Calculated properties

| compound | space group | system | theory | remark | result |
|---|---|---|---|---|---|
| shorted FeCAP made of (001)-oriented Pca21 Hf₀.₅Zr₀.₅O₂ and Mo(110) electrodes | - | 8 cation planes thick, ordered alloy, bcc Mo strained to fit the film, abrupt single-domain model, polarization counted from cubic fluorite | PBEsol with a finer k-mesh on r²SCAN+rVV10 geometries | the same calculation in HSE06 missed its lab check | electron barrier (interface that the polarization points away from) 1.40 eV; electron barrier (interface that the polarization points toward) 1.19 eV; hole barrier (interface that the polarization points away from) 2.64 eV; hole barrier (interface that the polarization points toward) 2.85 eV |
| monoclinic HfO₂ | P2₁/c, #14 | F_O, charge 0, spin 1/2, on the O site with 3 Hf at a mean 2.08 Å, about C1 symmetry, nucleus: Hf with 7 O at 2.04 to 2.25 Å, 3.53 Å from the atom with the most spin | r²SCAN on HSE06 geometries | hardly checked against measurements for such a metal; the orbital term is left out, and may be large; the isotropic part lacks core polarization | isotropic ¹⁷⁷Hf hyperfine coupling a 8.97 MHz; axial ¹⁷⁷Hf hyperfine coupling b (A∥ = a + 2b) -0.34 MHz |
| first transition state in the aqueous cleavage of the Si-Si bond of Si(SiH3)F2-SiH3 (a cluster model of silicon) by OH⁻ | - | 3 further explicit waters, etchant at 1 mol/L, associative path; at this point: Si-O forms and 2 H transfers | ωB97M-V/SMD//B3LYP-D4 | - | Si-Si Wiberg bond order (bond to the leaving group) 0.94; intrinsic atomic orbital charge on the central Si 1.15 e; intrinsic atomic orbital charge on the leaving Si 0.35 e; Si-O Wiberg bond order (forming bond) 0.12 |
| clean (110) surface of tungsten | - | dichlorobis(cyclopentadienyl)hafnium adsorbed on a full inhibitor layer of acetylacetone (enol) (bound by Hacac → C5H7O2* + ½ H2; 2.7 per nm²), 1.48 nm² cell | transition-state theory on optB88-vdW//r²SCAN+rVV10 | not checked against measurements; with estimated vibrations | log10 of the rate constant of molecular desorption in s⁻¹ (150 °C) 11.2; log10 of the rate constant of molecular desorption in s⁻¹ (250 °C) 12.4 |
| clean C54-type TiSi₂(001) in comparison with amorphous SiO₂ at a surface OH concentration of 4.1 per nm² | - | initial uptake of tricarbonyl(trimethylenemethane)ruthenium after the inhibitor aniline (100 Pa; a full layer wherever it stays), precursor at 10 Pa | transition-state theory on optB88-vdW//r²SCAN+rVV10 (no better than guessing on published processes) | r2SCAN+rVV10 missed its lab check on sticking probabilities; first steps on ideal surfaces, not a film's selectivity; one patch of a glass that a learned potential made; the limits are for a further step that takes 1 s or no time; the reference surface relaxed to a lower form; the slab has a lower form; this approach missed its lab check on selectivity; uptake on TiSi2(001) is rough | lower limit of log10 of the uptake rate on TiSi2(001) over that on SiO2 (250 °C) -35.2; lower limit of log10 of the uptake rate on TiSi2(001) over that on SiO2 (350 °C) -29.6; upper limit of log10 of the uptake rate on TiSi2(001) over that on SiO2 (250 °C) -33.0; upper limit of log10 of the uptake rate on TiSi2(001) over that on SiO2 (350 °C) -25.7 |
| Zn-substituted Pbca Hf₀.₅Zr₀.₅O₂ (antipolar orthorhombic), Zn/(all cations) = 9.38%, compensating O vacancy site fraction = 4.69% | - | stress-free, one quasi-random Zr15Hf14Zn3O61 cell | r²SCAN+rVV10 | not checked against measurements | shortest edge of the pseudocubic cell 5.040 Å; middle edge of the pseudocubic cell 5.105 Å; longest edge of the pseudocubic cell 5.173 Å |
| gaseous Sb(OMe)3⁻ | - | doublet, anion of: trimethoxoantimony | ωB97X-D3(BJ) | - | shortest Sb-O distance (center to ligand) 2.011 Å; longest Sb-O distance (center to ligand) 2.142 Å; smallest O-Sb-O angle 84 degrees; largest O-Sb-O angle 162 degrees |
| ZrAu3 | Pmmn | with the a axis shorter than b | HSE | not checked against measurements | Fermi surface area summed over both spins 21.4 Å⁻²; mean Fermi velocity 6.45 ×10⁵ m/s; density of states at the Fermi level 0.403 states/(eV atom) |
| [Cu(NH₂OH)(OH)(H₂O)₃]⁺(aq) | - | square pyramidal, doublet, ligand bound by 1 amine N, protonated at O on N; ligand, in any protonation state: hydroxylamine | ωB97M-V/SMD//B3LYP-D4 with no outer waters | - | intrinsic atomic orbital charge on Cu 1.39 e; intrinsic atomic orbital charge on the NH2OH ligand 0.04 e; mean intrinsic atomic orbital charge per water ligand 0.08 e; intrinsic atomic orbital charge on the hydroxide ligand -0.66 e; intrinsic atomic orbital charge on the most positive H 0.441 e; spin population on Cu 0.71 |
| Ga in place of one Ni atom 4.0 Å below the Ni/Si-terminated NiSi(111) surface | - | axes b < a < c | BEEF-vdW on rescaled rev-vdW-DF2 geometries | the same calculation in rev-vdW-DF2 missed its lab check on pure metals | substitution energy (Ga taken from gaseous GaH3 minus 3/2 H2, Ni returned to ferromagnetic solid Ni) 0.94 eV |
| tetragonal (P42/nmc) ZrO2 with Er on 6.25% of the cation sites and compensating vacancies on 1.56% of the O sites | - | stress-free, one quasi-random Zr30Er2O63 cell | HSE06 on r²SCAN+rVV10 geometries | not checked against measurements; 4f levels left out | highest filled level relative to the polar Pca21 phase's (aligned at the anions) -0.12 eV; lowest empty level relative to the polar Pca21 phase's (aligned at the anions) 0.68 eV |
| the reaction CH2OH* → CHOH* + H* on Al-terminated θ-CuAl2(001) | - | - | RPBE//rev-vdW-DF2 | - | activation barrier from the adsorbed reactant 1.64 eV |